- half-Heusler ZrCoAs: GGA-PBEsol lowest optical phonon at the zone centre (negative if imaginary) 222.8 cm⁻¹, mean electronic relative permittivity 18.01, long-wavelength refractive index (mean over directions) 4.244, birefringence (extraordinary less ordinary index) 0.000
- SnSi2Ge3 (Imm2), +2.4% equibiaxial strain in (001), other strain components zero: GFN1-xTB (tight binding) lowest optical phonon at the zone centre (negative if imaginary) 59.15 cm⁻¹
- SrY2SnO6 (R32): SevenNet-l3i5+D3(BJ) (machine-learned potential) lowest optical phonon at the zone centre (negative if imaginary) -183.7 cm⁻¹
- TaSiCSn (P3m1): MACE-MPA-0 (machine-learned potential) lowest optical phonon at the zone centre (negative if imaginary) -40.71 cm⁻¹
- ordered CdS0.5Se0.5 (P-4m2), (001)-plane biaxial strain: -3%: GGA-PBEsol lowest optical phonon at the zone centre (negative if imaginary) 40.81 cm⁻¹
- HfTe2 (P-3m1), [1-100] axis strained by -4.5%, remaining dimensions unchanged: r2SCAN+rVV10 lowest optical phonon at the zone centre (negative if imaginary) 98.43 cm⁻¹
- α-MgCl2, +3% equibiaxial strain in (0001), other strain components zero: PBE+D3(BJ) lowest optical phonon at the zone centre (negative if imaginary) 150.3 cm⁻¹, mean electronic relative permittivity 2.788
- TiBiO3 (Pm-3m): r²SCAN lowest optical phonon at the zone centre (negative if imaginary) -100.7 cm⁻¹
- Co2NiCu (R3m): EAM (force field) lowest optical phonon at the zone centre (negative if imaginary) 90.86 cm⁻¹
- CaZnO2 (R3m): GGA-PBEsol lowest optical phonon at the zone centre (negative if imaginary) 85.65 cm⁻¹, mean electronic relative permittivity 4.217, long-wavelength refractive index (mean over directions) 2.053
- LaScAl2O6 (P4/nbm): MACE-MPA-0 (machine-learned potential) lowest optical phonon at the zone centre (negative if imaginary) -251.8 cm⁻¹
- V13Cu3 (P4/mmm): MACE-MPA-0 (machine-learned potential) lowest optical phonon at the zone centre (negative if imaginary) 51.04 cm⁻¹
- dolomite-type SrB2SnO6, +3% equibiaxial strain in (0001), other strain components zero: GGA-PBE lowest optical phonon at the zone centre (negative if imaginary) 100.6 cm⁻¹, mean electronic relative permittivity 3.250, long-wavelength refractive index (mean over directions) 1.803, birefringence (extraordinary less ordinary index) -0.190
- NbSeTe, sheet: GGA-PBEsol lowest optical phonon at the zone centre (negative if imaginary) 105.8 cm⁻¹
- dhcp Al (P63/mmc): MEAM (force field) lowest optical phonon at the zone centre (negative if imaginary) 93.12 cm⁻¹
- Zn2SeTe (P3m1), at 6 GPa: Stillinger-Weber (force field) lowest optical phonon at the zone centre (negative if imaginary) 77.14 cm⁻¹
- Ba2MgCrO6 (P4/mmm): CHGNet 0.3.0 (machine-learned potential) lowest optical phonon at the zone centre (negative if imaginary) -252.8 cm⁻¹
- SrCdO2 (R-3m), constrained to the SrCaO2 lattice: LDA lowest optical phonon at the zone centre (negative if imaginary) 90.19 cm⁻¹, mean electronic relative permittivity 4.864, long-wavelength refractive index (mean over directions) 2.205, birefringence (extraordinary less ordinary index) -0.040
- NaInS2 (R-3m): GGA-PBE (remark: doubtful) lowest optical phonon at the zone centre (negative if imaginary) 146.4 cm⁻¹
- Al3Sn (Pm-3n), constrained to the Zr3Sn lattice: GGA-PBEsol lowest optical phonon at the zone centre (negative if imaginary) -48.02 cm⁻¹
- TiNb3Li4 (Im-3m), (111)-plane biaxial strain: -3%: GGA-PBE lowest optical phonon at the zone centre (negative if imaginary) 60.26 cm⁻¹
- fluorite CdF2 (Fm-3m): GGA-PBE lowest optical phonon at the zone centre (negative if imaginary) 196.3 cm⁻¹, mean electronic relative permittivity 2.850, long-wavelength refractive index (mean over directions) 1.688, birefringence (extraordinary less ordinary index) 0.000 [measured: electronic permittivity 2.4 (fluorite), refractive index 1.562 (at 589 nm)]
- Ni2GaAl (Fm-3m): GGA-PBEsol lowest optical phonon at the zone centre (negative if imaginary) 161.3 cm⁻¹
- BaCaZrTiO6 (F-43m): SevenNet-l3i5+D3(BJ) (machine-learned potential) lowest optical phonon at the zone centre (negative if imaginary) -164.0 cm⁻¹